Calculations on trigonal CdBe5Te6 (space group P31m, no. 157) with DFT-HSE06 yield a calculated energy gap of 2.7 eV.
Calculations on a (201) slab of tetragonal RbKBi2O6 (space group P4/mmm, no. 123) with DFT-r2SCAN yield a γ_surf of 0.8 J/m2.
Calculations on a (110) slab of orthorhombic GeTe2 (germanium ditelluride) (space group Fdd2, no. 43) with DFT-r2SCAN yield a γ_surf of 0.2 J/m2.
With DFT (LDA), we obtain for tetragonal PrRu4B4 (space group P4_2/n, no. 86) a compression modulus of 257 GPa.
With r²SCANh, of the electrons alone, at long wavelengths, we obtain for monoclinic MgGa(CN2)2(OH) (space group Cc, no. 9) a birefringence of 0.514 and a real part of the refractive index of 1.848.
Calculations on In2Bi3 (space group I-43d) with DFT-r2SCAN yield an imaginary part of the interband dielectric function averaged over 800–2500 nm of 75.0, an average C_abs/V of a small sphere in water (λ = 700–1350 nm) of 2.6 μm² per μm³ and an average C_abs/V of a small sphere in water (λ = 400–700 nm) of 11.7 μm² per μm³.
With DFT-PBEsol, we obtain for cubic Li2CuAl (space group F-43m, no. 216) a volume of 13 A^3/atom.
With r²SCAN+rVV10, we obtain for CuBe3AlTe5 (space group P1) a calculated energy gap of 1.9 eV.
Calculations on monoclinic Te2Se (space group C2, no. 5) (temperature: 900, bands: hse06, carriers: electrons, doping: 19) with AMSET without the carriers' screening of phonons (r²SCAN's bands fitted to HSE06's, with spin-orbit coupling) yield a relative contribution of polar optical phonons to electron scattering in the pure crystal at 900 K of 66 %, an inverse electron lifetime due to polar phonons in the impurity-free crystal at 900 K of 51.4 per ps and a thermoelectric power from AMSET for 10¹⁹ electrons/cm³ at 900 K of -352 μV K⁻¹.
As measured, Ge (Fd-3m) has a thermal conductivity of 58.6 W/(m K) (diamond cubic, 298 K). Calculations on Ge (germanium) with Boltzmann equation in r²SCAN yield a relative coherence contribution to the lattice thermal conductivity at room temperature (BTE, r2SCAN) of 0.51 %, a highest-to-lowest directional ratio of lattice thermal conductivity κ_l at room temperature obtained by solving the BTE with r2SCAN force constants of 1.00, a r2SCAN BTE phonon thermal conductivity κ_ph in the direction of poorest heat conduction at room temperature of 62.39 W/m·K, an average frequency-normalised phonon linewidth at room temperature (Boltzmann transport, r2SCAN) of 0.42 % and an avg. lattice thermal conductivity (LTC) at room temperature with the r2SCAN meta-GGA of 62.39 W/m·K.
Calculations on In3SiS4 (space group I-43m) with DFT-r2SCAN yield a net magnetization of 0.0 μB per atom.
Calculations on GaAl3 (space group P63/mmc) (spin-orbit: if heavy) with anisotropic Eliashberg theory in r²SCAN yield a r2SCAN superconducting critical temperature from the anisotropic Eliashberg equations with any spin–orbit coupling (SOC) correction applied of 1.9 K.